crystal  system  method  remark  result
a-SiO2 with 4.1 surface OH sites per nm²  band of the Si-O stretch of O bonded to Hf and Si (mixed with the symmetric Hf-O stretch of O bonded to Hf and Si; the higher in wavenumber of 2 such; one mode per cell) at the reacting site after the step O-H* + O-HfBr3* → (O)2HfBr2* + HBr (earlier: HfBr4 binds at O-H and loses Br as HBr), 1.5 nm² cell  r²SCAN+rVV10  one small patch, and a learned potential made the glass; the product may have lower forms  avg. bond length (stretching bonds) 1.618 Å; Cartesian interatomic force constant along the bond 24.2 eV/Å²; proportion of the band due to the named motion 54 %
Al(CH3CH(CH2)CH3) adsorbed on Al-terminated D023-ZrAl3(110)  -  rev-vdW-DF2  this method missed its lab check  energy of formation from Al(s), CH4(g) and H2(g) 1.97 eV
Si(110) with a monolayer of H (one on each outermost Si atom)  etch step (*Si)Si(OH)3 + H2O2(g) → *Si(OH) + Si(OH)4(g) (H2O2 breaking the last Si-Si back bond; once the site has reacted with 2 H2O), 1.25 nm² cell  HSE06-D3(BJ)//r²SCAN+rVV10  its k-points omit Γ, so the gap may be too wide; may include the relief of strain in an etched pit  computed E_LUMO − E_HOMO of the reacted thin slab (surface states counted, any gas product removed) 2.53 eV; top of the slab's occupied states relative to vacuum at the end of the step, with any evolved gas removed -5.50 eV; lowest unoccupied energy level of the slab relative to vacuum after the reaction step and removal of any gaseous product -2.97 eV
2H-aluminum nitride  B substituting for Al adjacent to S substituting for N, charge 0, spin 1/2, about Cs symmetry, nucleus: Al with 4 N at 1.86 to 1.90 Å, 4.81 Å from the atom with the most spin, mean of 2 alike  PBEsol on HSE06 geometries  this charge is never the stable one  ²⁷Al C_Q 2.15 MHz; integrated spin magnetization in the atom's Voronoi volume 0.006 electrons
initially bare (10-10) surface of GaN after replacing 1.0 N per nm² with 3 F each  0.99 nm² cell  r²SCAN+rVV10  -  energy of the highest occupied electronic state in the slab's upper half, with the vacuum level at zero -7.20 eV; CBM of the slab's upper half vs. vacuum -5.09 eV
lone Na ad-atom directly on InAs(110), with no layer in between  -  rev-vdW-DF2  the same calculation in r2SCAN+rVV10 missed its lab check on metal adatoms  adatom adsorption energy E_ads (gas-phase atom as zero, negative if bound) -1.469 eV
O3≡Si• dangling bond near the SiO2/Si0.75Ge0.25(001) interface, with the Si0.75Ge0.25 pseudomorphically strained to Si  3.6 Å into the amorphous SiO2 from interface 2, total charge +1, reaction: Si-H → bare Si + H on a nearby anion  HISS  one path at one site in one model; a carrier stays in the bands, so the reacting atoms have another charge; the same calculation in HSE06 missed its lab check  forward barrier height 4.08 eV; E_a,rev 1.33 eV; ΔE_rxn 2.75 eV
reaction Rh(cod)(Cp)* → Rh(cyclo[CCHCHCHCH])(cod)* + H* on Rh(211) precovered with 1.1 (Cp) per nm²  1.78 nm² cell, cod: 1,5-cyclooctadiene  rev-vdW-DF2  this method missed its lab check on clean surfaces' barriers  E_TS relative to the gas-phase reactant -2.14 eV; TS energy shift, covered minus clean surface, gas-referenced 0.55 eV
glassy SnO2  reaction Sn-O + H2 → Sn-H + H-O of one molecule with one Sn-O bond, at one 1.93 Å bond picked for a low transition state and for a low product, with the attacked Sn bonded to 5 O, and the leaving O to 2 Sn at an angle of 128° to the bond  rev-vdW-DF2 on r²SCAN+rVV10 geometries  not checked against measurements; a learned potential made the glass; the search is unsure in glasses with a metal  energy of the pre-reaction complex relative to the gas-phase molecule and the bare glass 0.50 eV
Mg monomer at a close-packed step on Pt(100)  -  RPBE  -  energy change for attachment to the step from the lower terrace, relative to the terrace site -0.291 eV
gaseous VI2  name: vanadium diiodide  G0W0@ωB97X-D3(BJ)//ωB97X-D3(BJ)  not checked against measurements  binding energy of occupied level 7, counted from the highest, with levels of like energy grouped 11.7 eV; binding energy of occupied level 8, counted from the highest, with levels of like energy grouped 12.3 eV; binding energy of occupied level 9, counted from the highest, with levels of like energy grouped 20.8 eV
the reaction CH2CCH2* → CH2CCH* + H* on Hf/N-terminated HfN(100)  -  RPBE//rev-vdW-DF2  not checked against measurements  surface reaction energy ΔE, each adsorbate in its own cell 0.09 eV